Simulation summary

When a (001) slab of Sn<sub>2</sub>InV<sub>9</sub> (No. 131) is calculated with DFT (r2SCAN), the surface energy is 1.91 J/m2.
We ran r²SCAN+rVV10 on the (0001) surface of Mg6Sb3As (P3m1) and found that its surface energy is 0.57 J/m2.